{"compound": "tetragonal K₂MgGeSe₄", "space_group": "I4̄2m, #121", "system": "(100) surface plane, slab thickness = 11.9 Å", "method": "HSE", "computed band gap [eV]": 3.20}
{"compound": "La2GeS5", "space_group": "Pbam", "system": "(100) surface, 7.7 Å film", "method": "r²SCAN", "VBM depth below vacuum [eV]": 6.34}
{"compound": "tetragonal Sr₂TiMoO₆", "space_group": "P4/mmm, #123", "method": "HSE", "remark": "doubtful: a missing or small moment may come from starting with too little spin, or none", "atomic volume [Å3/atom]": 12.1}
{"compound": "rhombohedral SnHgS₂", "space_group": "R3̄m, #166", "method": "PET-OMAD-S (machine-learned potential)", "bulk elastic modulus [GPa]": 25}
{"compound": "rhombohedral Sr₄NiO₆", "space_group": "R3̄c, #167", "system": "neutral point defect V(Ni), calculated in a cell of 44 atoms", "method": "r²SCAN", "net magnetic moment of the simulation cell (spin only) [Bohr magnetons]": 4, "largest single-site spin moment (m_max) [Bohr magnetons]": 0.518}
{"compound": "Na₄InBr₅", "system": "(100) film, film thickness ~14 Å, {310}-oriented with respect to the parent cubic axes", "method": "optB88-vdW", "VBM depth below vacuum [eV]": 4.29}
{"compound": "rhombohedral Fe₂CoPd₃Ni₂", "space_group": "R3m, #160", "system": "point defect Li(Ni) (next to 3 Fe, 6 Ni and 3 Pd), 12.5% Li substitution", "method": "MGGAC", "near-Fermi-level density of states (DOS, window half-width ≈ 0.4 eV) [states/eV per atom]": 0.802, "DOS spin polarization near E_F [%]": -58.69, "net magnetic moment of the simulation cell (spin only) [Bohr magnetons]": 39.99, "largest single-site spin moment (m_max) [Bohr magnetons]": 3.110}
{"compound": "cubic TaH₂ (tantalum dihydride)", "space_group": "Fm3̄m, #225", "method": "r²SCAN", "near-Fermi-level density of states (DOS, window half-width ≈ 0.2 eV) [states/eV per atom]": 0.348, "average electron speed at the Fermi level [10⁵ m/s]": 5.621}
{"compound": "tetragonal LaAu₂Ag₂", "space_group": "I4/mmm, #139", "system": "(101) surface plane, slab thickness = 11.5 Å", "method": "GGA-PBEsol", "near-Fermi-level density of states (DOS, window half-width ≈ 0.2 eV) [states/eV per atom]": 0.471}
{"compound": "PuPt2Si2", "space_group": "P4/nmm", "system": "(100) surface, 4.2 Å film", "method": "GGA-PBEsol", "remark": "not the ground state", "surface energy [J/m^2]": 1.54}
{"compound": "monoclinic SrReO₃", "space_group": "C2/m, #12", "system": "(100) surface plane, slab thickness = 12.3 Å", "method": "GGA-PBEsol", "surface energy [J/m^2]": 0.47}
{"compound": "monoclinic Hf₂S₂SeTe", "space_group": "Pm, #6", "system": "sheet, 1-layer", "method": "rev-vdW-DF2", "computed band gap [eV]": 0.00}
{"compound": "Ge2Si3", "space_group": "C2/c", "system": "(001) surface, 9.3 Å film, hydrogen-capped", "method": "GGA-PBEsol", "conduction band minimum below the vacuum level [eV]": 3.52}
{"compound": "orthorhombic HfTi₃Au₄", "space_group": "Fmm2, #42", "method": "MACE-MPA-0 (machine-learned potential)", "atomic volume [Å3/atom]": 17.7}
{"compound": "triclinic InGa₆Sb₇", "space_group": "P1, #1", "system": "neutral point defect V(Sb) (site 2 of 4), calculated in a cell of 28 atoms", "method": "HSE", "computed maximum gap around the Fermi energy [eV]": 0.215, "computed highest occupied to lowest unoccupied eigenvalue gap [eV]": 0.000}
{"compound": "tetragonal Tl₂TeCl₄Br₂", "space_group": "I4/m, #87", "method": "HSE", "atomic volume [Å3/atom]": 32.5}
{"compound": "orthorhombic In₈Ge₂Sb₄SeS", "space_group": "Amm2, #38", "method": "GGA-PBEsol", "mixing energy relative to In₄GeSb₂Se and In₄GeSb₂S in the I4̄2m structure [meV per atom]": 0.802}
{"compound": "rhombohedral ZrTi₆N₇", "space_group": "R3̄m, #166", "method": "MACE-MPA-0 (machine-learned potential)", "Voigt–Reuss–Hill shear modulus [GPa]": 153.4, "VRH-averaged elastic modulus E [GPa]": 382.2, "c11 [GPa]": 445.2, "c12 [GPa]": 139.3, "c13 [GPa]": 165.3, "c33 [GPa]": 423.3}
{"compound": "hexagonal Co₂Al₅", "space_group": "P6₃/mmc, #194", "system": "point defect Fe(Co) (6-fold site), 1/8 substitution", "method": "LDA", "remark": "doubtful: it includes the strain energy of another functional's geometry", "substitutional energy [eV]": 0.71}
{"compound": "orthorhombic Ni₂B (dinickel boride)", "space_group": "Pnma, #62", "method": "HSE", "computed band gap [eV]": 0.00, "experiment": "Ni2B (I4/mcm): band gap = 0 eV (metallic, no gap)"}
{"compound": "tetragonal Zr₄CoAg", "space_group": "P4/mmm, #123", "method": "EAM (force field)", "Voigt–Reuss–Hill shear modulus [GPa]": 30.97, "VRH-averaged elastic modulus E [GPa]": 84.77, "c11 [GPa]": 140.1, "c12 [GPa]": 82.71, "c13 [GPa]": 102.5, "c33 [GPa]": 114.4}
{"compound": "Au6In2Sn", "space_group": "C2/m", "system": "(010) surface, 8.0 Å film", "method": "vdW-DF3-opt1", "surface energy [J/m^2]": 0.54}
{"compound": "tetragonal Nb₅CrMn₄", "space_group": "P4/mmm, #123", "system": "(101) surface plane, slab thickness = 11.9 Å", "method": "r²SCAN", "surface energy [J/m^2]": 2.36}
{"compound": "orthorhombic Ti₃GaO", "space_group": "Cmcm, #63", "system": "(110) surface plane, slab thickness = 11.8 Å", "method": "r²SCAN", "average nearest-neighbour interatomic distance [Å]": 2.163, "height difference between the highest and lowest nuclei in the film [Å]": 10.70, "separation of the closest pair of atoms [Å]": 1.949}
{"compound": "monoclinic ZrS₃ (zirconium trisulphide)", "space_group": "P2₁/m, #11", "system": "point defect Ag(Zr), 25% Ag substitution", "method": "rVV10", "remark": "doubtful", "net magnetic moment of the simulation cell (spin only) [Bohr magnetons]": 0.499, "largest single-site spin moment (m_max) [Bohr magnetons]": 0.094}
{"compound": "tetragonal Ba₂HfSe₄", "space_group": "I4/mmm, #139", "system": "(100) surface plane, slab thickness = 12.8 Å", "method": "r²SCAN+D3(BJ)", "surface energy [J/m^2]": 0.56}
{"compound": "cubic RuPdZnGa", "space_group": "F4̄3m, #216", "method": "GGA-PBEsol", "bulk elastic modulus [GPa]": 199}
{"compound": "cubic Ba₃PbO₅", "space_group": "P4̄3m, #215", "method": "MACE-MPA-0 (machine-learned potential)", "E_form [eV atom⁻¹]": -2.19}
{"compound": "tetragonal Y₂Pt₃AlSi₄", "space_group": "P4̄m2, #115", "system": "neutral point defect V(Pt) (4-fold site), calculated in a cell of 30 atoms", "method": "r²SCAN", "near-Fermi-level density of states (DOS, window half-width ≈ 0.4 eV) [states/eV per atom]": 0.287}
{"compound": "hexagonal NbC (niobium(IV) carbide)", "space_group": "P6₃/mmc, #194", "system": "neutral point defect V(Nb) (site 1 of 2), calculated in a cell of 48 atoms", "method": "HSE", "near-Fermi-level density of states (DOS, window half-width ≈ 0.4 eV) [states/eV per atom]": 0.276}
{"compound": "monoclinic Al₄PSb₃", "space_group": "Cm, #8", "method": "r²SCAN", "atomic volume [Å3/atom]": 27.1}
{"compound": "orthorhombic LaAgZn₂", "space_group": "Pnma, #62", "system": "(100) surface plane, slab thickness = 10.5 Å", "method": "r²SCAN", "near-Fermi-level density of states (DOS, window half-width ≈ 0.2 eV) [states/eV per atom]": 0.682}